Ti3TaC4 (space group Pm-3m) was studied in r2SCAN, where its titanium 3d occupation number per atom equals 2.7, its tantalum 5d occupation number per atom equals 3.7, its carbon 2p occupation number per atom equals 3.4 and its carbon 2p band centre (filled states only, Fermi level at zero) equals -3.77 eV. Within r2SCAN+U+rVV10, cobalt dioxide (space group C2/m) is found to have a cobalt 3d occupation number per atom of 6.9, a band center ε_3d − E_VBM of occupied Co states of -3.58 eV, an oxygen 2p occupation number per atom of 4.8 and a band center ε_2p − E_VBM of occupied O states of -3.06 eV. C12H12N10O10S2Zn (space group P-1) was studied in r2SCAN+rVV10, where its zinc 3d occupation number per atom equals 10, its band center ε_3d − E_VBM of occupied Zn states equals -4.38 eV, its carbon 2p occupation number per atom equals 2.7, its band center ε_2p − E_VBM of occupied C states equals -5.10 eV, its oxygen 2p occupation number per atom equals 4.6 and its band center ε_2p − E_VBM of occupied O states equals -3.69 eV. Within r2SCAN, La3Pt8In (space group R3m) is found to have an indium 5s occupation number per atom of 1.3, an indium 5s band centre (filled states only, Fermi level at zero) of -5.37 eV, an indium 5p occupation number per atom of 1.8 and an indium 5p band centre (filled states only, Fermi level at zero) of -3.67 eV. MnNbCl6 (space group C2/c) was studied in r2SCAN+U+rVV10, where its manganese 3d occupation number per atom equals 5.2, its band center ε_3d − E_VBM of occupied Mn states equals -4.14 eV, its niobium 4d occupation number per atom equals 3.5, its chlorine 3p occupation number per atom equals 5.4 and its band center ε_3p − E_VBM of occupied Cl states equals -3.95 eV. Within r2SCAN, ordered Ag3In0.8Ga0.2 (space group P4/mmm) is found to have a silver 4d occupation number per atom of 9.8, a silver 4d band centre (filled states only, Fermi level at zero) of -5.11 eV, an indium 5s occupation number per atom of 1.4, an indium 5s band centre (filled states only, Fermi level at zero) of -5.97 eV, an indium 5p occupation number per atom of 2.5 and an indium 5p band centre (filled states only, Fermi level at zero) of -3.37 eV. Within r2SCAN+U, RaUO3 (space group Imma) is found to have a uranium 6d occupation number per atom of 1.5, a band center ε_6d − E_VBM of occupied U states of -4.93 eV, a uranium 5f occupation number per atom of 2.8, a band center ε_5f − E_VBM of occupied U states of -1.32 eV, an oxygen 2p occupation number per atom of 4.9 and a band center ε_2p − E_VBM of occupied O states of -4.14 eV. Within r2SCAN+rVV10, La3AuTe2 (space group C2/m) is found to have a tellurium 5s occupation number per atom of 1.6, a tellurium 5s band centre (filled states only, Fermi level at zero) of -11.89 eV, a tellurium 5p occupation number per atom of 4.4 and a tellurium 5p band centre (filled states only, Fermi level at zero) of -3.59 eV. Ba7Al4Si9 (space group Fmm2) was studied in r2SCAN, where its barium 5p occupation number per atom equals 6.0, its barium 5p band centre (filled states only, Fermi level at zero) equals -13.84 eV, its aluminum 3p occupation number per atom equals 2.4, its aluminum 3p band centre (filled states only, Fermi level at zero) equals -3.55 eV, its silicon 3p occupation number per atom equals 3.4 and its silicon 3p band centre (filled states only, Fermi level at zero) equals -2.59 eV. Within r2SCAN, RhIrZn6 (space group Pmm2) is found to have a rhodium 4d occupation number per atom of 8.9, a rhodium 4d band centre (filled states only, Fermi level at zero) of -2.50 eV, an iridium 5d occupation number per atom of 8.6, an iridium 5d band centre (filled states only, Fermi level at zero) of -2.77 eV, a zinc 3d occupation number per atom of 10 and a zinc 3d band centre (filled states only, Fermi level at zero) of -7.64 eV. Within r2SCAN, EuRu4B4 (space group I41/acd) is found to have a europium 5d occupation number per atom of 1.9, a europium 5d band centre (filled states only, Fermi level at zero) of -3.54 eV, a europium 4f occupation number per atom of 6.6, a europium 4f band centre (filled states only, Fermi level at zero) of -0.62 eV, a ruthenium 4d occupation number per atom of 7.2 and a ruthenium 4d band centre (filled states only, Fermi level at zero) of -2.82 eV. Within r2SCAN, HfRuC (space group P-62m) is found to have a hafnium 5d occupation number per atom of 2.9, a hafnium 5d band centre (filled states only, Fermi level at zero) of -3.97 eV, a ruthenium 4d occupation number per atom of 7.1, a ruthenium 4d band centre (filled states only, Fermi level at zero) of -3.54 eV, a carbon 2p occupation number per atom of 3.3 and a carbon 2p band centre (filled states only, Fermi level at zero) of -4.71 eV. Ca4TlPbN2 (space group Amm2) was studied in r2SCAN, where its lead 6p occupation number per atom equals 3.0, its lead 6p band centre (filled states only, Fermi level at zero) equals -1.82 eV, its nitrogen 2p occupation number per atom equals 4.8 and its nitrogen 2p band centre (filled states only, Fermi level at zero) equals -1.46 eV. Ti4V2Mo (space group R-3m) was studied in r2SCAN, where its titanium 3d occupation number per atom equals 2.9, its titanium 3d band centre (filled states only, Fermi level at zero) equals -1.44 eV, its vanadium 3d occupation number per atom equals 3.9, its vanadium 3d band centre (filled states only, Fermi level at zero) equals -1.40 eV, its molybdenum 4d occupation number per atom equals 5.6 and its molybdenum 4d band centre (filled states only, Fermi level at zero) equals -1.67 eV. KMgAsTe3 (space group P21/m) was studied in r2SCAN+rVV10, where its tellurium 5s occupation number per atom equals 1.9, its band center ε_5s − E_VBM of occupied Te states equals -10.25 eV, its tellurium 5p occupation number per atom equals 4.7 and its band center ε_5p − E_VBM of occupied Te states equals -1.73 eV. Within r2SCAN+rVV10, Tl3AsSe3 (space group R3m) is found to have a thallium 6s occupation number per atom of 1.8, a band center ε_6s − E_VBM of occupied Tl states of -4.63 eV, a thallium 6p occupation number per atom of 1.1, an arsenic 4s occupation number per atom of 1.7, a band center ε_4s − E_VBM of occupied As states of -10.67 eV and an arsenic 4p occupation number per atom of 2.9. Within r2SCAN+rVV10, KInCl3 (space group P-3) is found to have a potassium 3p occupation number per atom of 6.0, a band center ε_3p − E_VBM of occupied K states of -11.90 eV, an indium 5s occupation number per atom of 1.0, a band center ε_5s − E_VBM of occupied In states of -4.54 eV, an indium 5p occupation number per atom of 1.4 and a chlorine 3p occupation number per atom of 5.5. Within r2SCAN, Ba2Pd3CuGe4 (space group P-4m2) is found to have a germanium 4s occupation number per atom of 1.6, a germanium 4s band centre (filled states only, Fermi level at zero) of -8.36 eV, a germanium 4p occupation number per atom of 3.1 and a germanium 4p band centre (filled states only, Fermi level at zero) of -2.69 eV. Within r2SCAN, CrNb3Se6 (space group P6322) is found to have a chromium 3d occupation number per atom of 4.8, a chromium 3d band centre (filled states only, Fermi level at zero) of -2.86 eV, a niobium 4d occupation number per atom of 4.2, a niobium 4d band centre (filled states only, Fermi level at zero) of -2.98 eV, a selenium 4p occupation number per atom of 4.4 and a selenium 4p band centre (filled states only, Fermi level at zero) of -3.98 eV. Pb(AsF6)F (space group P-1) was studied in r2SCAN+rVV10, where its arsenic 4p occupation number per atom equals 0.9, its band center ε_4p − E_VBM of occupied As states equals -5.87 eV, its fluorine 2p occupation number per atom equals 5.5 and its band center ε_2p − E_VBM of occupied F states equals -2.82 eV. K2Pd3Tl (space group R-3m) was studied in r2SCAN, where its thallium 6p occupation number per atom equals 2.0 and its thallium 6p band centre (filled states only, Fermi level at zero) equals -2.37 eV. K2Li2NpSe4 (space group C2/m) was studied in r2SCAN+rVV10, where its potassium 3p occupation number per atom equals 6.0, its band center ε_3p − E_VBM of occupied K states equals -13.40 eV, its neptunium 6d occupation number per atom equals 2.3, its neptunium 5f occupation number per atom equals 3.9, its band center ε_5f − E_VBM of occupied Np states equals -0.70 eV and its selenium 4p occupation number per atom equals 4.9. Within r2SCAN, ThPb3 (space group Pm-3m) is found to have a lead 6p occupation number per atom of 2.4 and a lead 6p band centre (filled states only, Fermi level at zero) of -2.62 eV. Within r2SCAN, YMn2AsN (space group Cmcm) is found to have an yttrium 4d occupation number per atom of 1.8, an yttrium 4d band centre (filled states only, Fermi level at zero) of -3.14 eV, a manganese 3d occupation number per atom of 5.6, a manganese 3d band centre (filled states only, Fermi level at zero) of -2.87 eV, an arsenic 4s occupation number per atom of 1.6 and an arsenic 4s band centre (filled states only, Fermi level at zero) of -12.32 eV. PN4H8Cl (space group Pbcn) was studied in r2SCAN+rVV10, where its phosphorus 3p occupation number per atom equals 1.5, its band center ε_3p − E_VBM of occupied P states equals -5.93 eV, its nitrogen 2p occupation number per atom equals 4.4, its band center ε_2p − E_VBM of occupied N states equals -4.18 eV, its hydrogen 1s occupation number per atom equals 0.5 and its band center ε_1s − E_VBM of occupied H states equals -6.49 eV. AgFe(SeO3)2 (space group Pna21) was studied in r2SCAN+U, where its silver 4d occupation number per atom equals 9.9, its band center ε_4d − E_VBM of occupied Ag states equals -1.52 eV, its iron 3d occupation number per atom equals 5.6, its band center ε_3d − E_VBM of occupied Fe states equals -6.27 eV, its selenium 4p occupation number per atom equals 2.1 and its band center ε_4p − E_VBM of occupied Se states equals -5.45 eV. LiAlPo2 (space group I-42d) was studied in r2SCAN+rVV10, where its aluminum 3p occupation number per atom equals 1.8, its band center ε_3p − E_VBM of occupied Al states equals -3.98 eV, its polonium 6p occupation number per atom equals 4.6 and its band center ε_6p − E_VBM of occupied Po states equals -1.77 eV. Within r2SCAN, Ca2RhO4 (space group I41/acd) is found to have a rhodium 4d occupation number per atom of 6.9, a rhodium 4d band centre (filled states only, Fermi level at zero) of -3.59 eV, an oxygen 2p occupation number per atom of 5.1 and an oxygen 2p band centre (filled states only, Fermi level at zero) of -3.26 eV. La3Au9In2 (space group Immm) was studied in r2SCAN, where its lanthanum 5d occupation number per atom equals 2.1, its lanthanum 5d band centre (filled states only, Fermi level at zero) equals -2.84 eV, its lanthanum 4f occupation number per atom equals 0.2, its lanthanum 4f band centre (filled states only, Fermi level at zero) equals -2.19 eV, its gold 5d occupation number per atom equals 9.6 and its gold 5d band centre (filled states only, Fermi level at zero) equals -4.67 eV. Cu5O4(PO4)2 (space group P-1) was studied in r2SCAN, where its copper 3d occupation number per atom equals 9.0, its band center ε_3d − E_VBM of occupied Cu states equals -2.99 eV, its phosphorus 3p occupation number per atom equals 1.0, its band center ε_3p − E_VBM of occupied P states equals -5.76 eV, its oxygen 2p occupation number per atom equals 5.0 and its band center ε_2p − E_VBM of occupied O states equals -3.51 eV. BaAu2Ga (space group Pnma) was studied in r2SCAN, where its barium 5p occupation number per atom equals 6.0, its barium 5p band centre (filled states only, Fermi level at zero) equals -13.95 eV, its gold 5d occupation number per atom equals 9.7, its gold 5d band centre (filled states only, Fermi level at zero) equals -4.73 eV, its gallium 4s occupation number per atom equals 1.5 and its gallium 4s band centre (filled states only, Fermi level at zero) equals -6.33 eV. C14H22Cl4N4 (space group P-1) was studied in r2SCAN+rVV10, where its carbon 2p occupation number per atom equals 2.8, its band center ε_2p − E_VBM of occupied C states equals -5.14 eV, its hydrogen 1s occupation number per atom equals 0.6, its band center ε_1s − E_VBM of occupied H states equals -5.79 eV, its nitrogen 2p occupation number per atom equals 3.4 and its band center ε_2p − E_VBM of occupied N states equals -6.76 eV.